DFT results

Bi2FeSe4 (R-3m) was studied in rev-vdW-DF2, where its calculated band gap equals 0.00 eV. the fcc rhodium metal (001) surface (9.5-Å-thick slab) was studied in GGA-PBE, where its density of states within about 0.2 eV of the Fermi level equals 1.506 states/eV per atom. The (001) surface of lautite (CuAsS) (Pnma) (8.1 Å film) was studied in GGA-PBEsol, where its work function equals 4.91 eV. Indium on the tin site (6-fold site) in Hf3N8Sn3 (R-3m) (1 out of 6) was studied in GGA-PBEsol, where its lattice constant a equals 6.410 Å, its lattice constant c equals 15.57 Å, its mean distance from the doped site to its 6 nearest neighbours equals 2.273 Å and its change in volume per atom equals 0.478 %. the AlCdInO4 (11-20) surface (R3m) (6.7-Å-thick slab) was studied in PBE+D3, where its ionization energy equals 5.98 eV. Within PET-OMat-S (machine-learned potential), a neutral lanthanum antisite on the yttrium site in Al2LaO6Y (R32) (40-atom supercell, referenced to the pure elements) is found to have a formation energy of -0.04 eV. CaHfO6PbTi (Pm) was studied in HSE, where its calculated band gap equals 4.30 eV. the Ge2SeSnTe2 (11-20) surface (P3m1) (8.4-Å-thick slab) was studied in GGA-PBE, where its ionization energy equals 4.53 eV. the CuS2Sc (11-20) surface (P3m1) (3.7-Å-thick slab) was studied in HSEsol, where its ionization energy equals 6.08 eV. Within MACE-MPA-0 (machine-learned potential), a neutral copper-site vacancy in Au2CuIn (P4/mmm) (32-atom supercell at +1% equibiaxial strain parallel to (001), pure elements as reservoirs) is found to have a formation energy of 0.06 eV. A freestanding sheet of Sb2SeTe2 (R3m) (1L) was studied in PET-OMat-S+D3(BJ) (machine-learned potential), where its formation energy equals -0.09 eV per atom. the chalcopyrite AsGa2P (110) surface (5.9-Å-thick slab) was studied in r²SCAN (remark: doubtful: it includes the strain energy of another functional's geometry), where its surface energy equals 0.86 J/m². the Ge3SnTe4 (010) surface (Cm) (4.2-Å-thick slab) was studied in GGA-PBEsol, where its ionization energy equals 4.40 eV. the In2Li (0001) surface (P-3m1) (21.7-Å-thick slab) was studied in PBE+D3(BJ), where its density of states within about 0.2 eV of the Fermi level equals 0.411 states/eV per atom. A freestanding sheet of Bi3SbTe6 (Cm) (1L) was studied in PBE+D4 (remark: doubtful: it includes the strain energy of another functional's geometry), where its formation energy equals -0.12 eV per atom. Within PET-OMat-S (machine-learned potential), the Al2CuMg (010) surface (Cmcm) (9.2-Å-thick slab) is found to have a surface energy of 0.94 J/m². Measurements on CuGaSe2 (I-42d) find an electron affinity of 4 eV. The (110) surface of chalcopyrite CuGaSe2 (I-42d) (3.9 Å film) was studied in r²SCAN, where its electron affinity equals 3.61 eV. Within GGA-PBEsol, W5Ge4Si6 (P1) is found to have a density of states within about 0.4 eV of the Fermi level of 0.180 states/eV per atom. Ag2NaS4Sb (I-42m) was studied in PET-OMAD-S (machine-learned potential), where its formation energy equals -0.33 eV per atom. Neutral interstitial lithium in zinc germanium arsenide (R3m) (28-atom supercell, referenced to the pure elements) was studied in r²SCAN (remark: doubtful: it includes the strain energy of another functional's geometry), where its formation energy equals -0.84 eV. Within MS2, the AlAs2Ga2Sb (100) surface (I-4m2) (6.3-Å-thick slab) is found to have an electron affinity of 4.81 eV. Within HSE06@PBE, the C5Pb2Si3 (100) surface (C2) (3.7-Å-thick slab) is found to have a calculated smallest direct gap of 1.067 eV. Within PW91, the Cu2NiSn (100) surface (Pmmn) (4.3-Å-thick slab) (remark: doubtful: it includes the strain energy of another functional's geometry) is found to have a surface energy of 1.12 J/m². The (100) surface of Ti2WSi6 (C2/m) (8.1 Å film) was studied in GGA-PBEsol, where its work function equals 4.24 eV.